Computed values

Q: What does DFT (PBEsol) give for Ca3Zn2Cd2 (No. 71)?
A: The computed band gap is 0.00 eV.

Task: estimate the DFT (r2SCAN) result for Ca5In (No. 2) (remark: doubtful: the k-mesh, or the interpolation on it, may be too coarse).
Answer: lattice constant a 4.156 Å, lattice constant b 7.106 Å and lattice constant c 8.400 Å

Q: What does hybrid DFT (HSE06) give for MgPbSnS3 (11-20) (No. 156) (5.9 Å thick film)?
A: The ionization energy is 4.53 eV.

Task: estimate the PET-MAD-S 1.6 (machine-learned potential) result for Pd5Ge (110) (No. 12) (13.3 Å thick film).
Answer: surface energy 1.42 J/m2

Q: What does DFT (r2SCAN) give for the (010) surface of Zr2TiRuN4 (P21/m) (4.8 Å film)?
A: The work function is 3.19 eV.

Q: What does HSE06+D3(BJ) give for As4S3O (No. 1)?
A: The highest zone-centre vibration of the computed cell is 564.1 cm⁻¹.

Q: What does hybrid DFT (HSE06) give for gallium-site arsenic (As_{Ga}) in zincblende gallium nitride (on 1 of 16 sublattice sites)?
A: The computed widest gap near the Fermi level is 1.739 eV and the computed gap between filled and empty levels is 1.463 eV.
As measured, undoped GaN (zincblende, F-43m) has a band gap of 3.3 eV (low temperature).

Q: What does DFT (r2SCAN) give for Au substituting for Ta (site 1 of 2) in 6R-TaSe2 (R3m) (1 in 8) (remark: doubtful: it includes the strain energy of another functional's geometry)?
A: The substitution energy is 3.40 eV.

Q: What does HISS give for a neutral Pb vacancy in Zr2PbC (P63/mmc) (32-atom cell)?
A: The density of states within about 0.4 eV of the Fermi level is 0.378 states/eV per atom.

Q: What does hybrid DFT (HSE06) give for a (010) slab of ScTiGe4 (thickness: approx. 9 Å, indexing: ordered cell, substitution: Y for outermost Sc)?
A: The computed band gap is 0.00 eV.

Q: What does DFT (PBEsol) give for VRu4Ge3 (100) (No. 139) (10.6 Å thick film)?
A: The net magnetic moment is 0.00 μB/atom.

Q: What does DFT (LDA) give for a neutral vacancy on the selenium sublattice (V_{Se}) (site 3 of 3) in Zn4SSe3 (No. 156) (32-atom supercell, referenced to the pure elements) (remark: doubtful: it includes the strain energy of another functional's geometry)?
A: The formation energy is 4.05 eV.